{"formula": "Cu2MnFeS4", "sg": "I-42m", "xc": "r2SCAN meta-GGA", "E_f [eV per atom]": -0.5}
{"formula": "TiCo2Sn2", "sg": "P-3m1", "xc": "r2SCAN meta-GGA", "E_f [eV per atom]": -0.1}
{"formula": "Nb-In compound NbIn9", "sg": "P4/nmm", "xc": "r2SCAN meta-GGA", "E_f [eV per atom]": 0.0}
{"formula": "RaS·8H2O", "sg": "Amm2", "xc": "r²SCAN+rVV10", "E_f [eV per atom]": -1.1}
{"formula": "NaMn2N2 (sodium manganese nitride)", "sg": "I4/mmm", "xc": "r2SCAN meta-GGA", "E_f [eV per atom]": -0.3}
{"formula": "W9P (tungsten phosphide)", "sg": "Pmm2", "xc": "DFT (PBE)", "E_f [eV per atom]": -0.1}
{"formula": "Tb-Cu-Zn compound TbCuZn", "sg": "Imm2", "xc": "DFT (PBE)", "E_f [eV per atom]": -0.3}
{"formula": "CsCuMg2Se3", "sg": "P42/mmc", "xc": "HSE06 hybrid DFT", "E_f [eV per atom]": -1.1}
{"formula": "Cs2Hg3Sn2", "sg": "P-43m", "xc": "DFT (PBE)", "E_f [eV per atom]": -0.2}
{"formula": "Dy-Au-Ga compound DyAu2Ga", "sg": "P2_1/c", "xc": "DFT (PBE)", "E_f [eV per atom]": -0.7}
{"formula": "MnRuBr5", "sg": "Cm", "xc": "r2SCAN meta-GGA", "E_f [eV per atom]": -0.7}
{"formula": "InIrS3 (indium iridium sulfide)", "sg": "R-3", "case": "NM calculation", "xc": "r2SCAN meta-GGA", "E_f [eV per atom]": -0.6}